Calculated properties

body-centered tetragonal In
functional: PBEsol
mean Fermi velocity: 15.31 10⁵ m/s

PbHg$_3$ZnTe$_5$ (R3m)
functional: r²SCAN
mean electron effective mass: 0.07 electron masses

C$_3$Si$_5$ (I$\bar{4}$2m)
functional: LDA
highest zone-centre vibration of the computed cell: 748.1 cm⁻¹

Mo$_3$Co$_3$Al$_2$ (R32), under 8 GPa pressure
functional: SG4
density of states within about 0.2 eV of the Fermi level: 0.837 states/eV per atom

Hf$_2$TiRh$_9$ (P$\bar{3}$m1)
functional: PBEsol
remark: without LO-TO splitting
highest zone-center phonon frequency: 246 cm⁻¹

Ag$_5$In (P$\bar{6}$2m)
functional: PBEsol
volume: 17.3 Å³ per atom

half-Heusler ZrIrSb, (001) in-plane biaxial strain of -3.6%
functional: PBEsol
volume: 20.0 Å³ per atom

K$_2$Cd$_2$OSe$_2$ (C2/m), (010) in-plane biaxial strain of +1.5%
functional: r2SCAN+rVV10
energy relative to the unstrained cell: 1.960 meV/atom
mean in-plane stress, positive in tension: 0.831 GPa

TiNb2AlC3 (R3m)
functional: PBEsol+DMFT
largest lasting moment of a d shell in the paramagnet: 0.159 μB
largest instantaneous moment of a d shell: 1.697 μB
mass enhancement of the quasiparticles: 1.114

NbV$_2$ (Fd$\bar{3}$m)
functional: SevenNet-0 (machine-learned potential)
formation energy: -0.06 eV per atom

B2 VRu (Pm$\bar{3}$m)
functional: BEEF-vdW
calculated band gap: 0.00 eV
measured: band gap 0 eV (CsCl type, a metal, no gap)

KCaBiI$_6$ (P312), (0001) in-plane biaxial strain of -0.8%
functional: MACE-MPA-0 (machine-learned potential)
energy relative to the unstrained cell: 0.401 meV/atom
mean in-plane stress, positive in tension: -0.162 GPa

W$_2$TiSi$_2$C$_5$ (P3m1)
functional: PET-MAD-S 1.6 (machine-learned potential)
volume: 11.8 Å³ per atom

K$_2$CoF$_2$Br$_2$ (C2/m), (001) in-plane biaxial strain of +2%
functional: PBEsol
volume: 22.4 Å³ per atom

InAl$_3$O$_6$ (R$\bar{3}$)
functional: ωB97X
calculated band gap: 10.74 eV

SmYO2Br2 (Imma)
functional: SevenNet-0 (machine-learned potential)
remark: doubtful: it relaxed to a cell whose proportions differ from the given one's by over 8%
elastic Debye temperature: 197.9 K